Simulation summary

Task: estimate the LAK result for aluminum on nitrogen's site in a stack of monoclinic HfO2(010) sandwiched between TiN(001) electrodes with 3.7 more oxygen atoms per nm² (2.4 Å from the outer electrode plane, interface 1, nearest neighbours 5 Ti, 9.4×10¹³ per cm²) (remark: one site in one model; the defect moves or rebonds away from this site; includes a wider rearrangement of the stack; not checked against measurements).
Answer: formation energy at the electrode's Fermi level (against fcc Al and N2 molecules) 2.34 eV

Q: What does hybrid DFT (HSE06) give for an N vacancy in a stack of amorphous ZrO2 between TiN(001) electrodes with 5.2 more O per nm² (4.3 Å inside the electrode from interface 1, at a site bonded to 6 Ti, 8.6×10¹³ per cm²) (remark: one site in one model; not checked against measurements)?
A: The formation energy with E_F at the electrode Fermi level, relative to N2 molecules is 2.90 eV.